Computed values

NaLiS₂ (P6₃/mmc)
functional: PET-OMAD-S (machine-learned potential)
lowest optical phonon at the zone centre (negative if imaginary): -44.84 cm⁻¹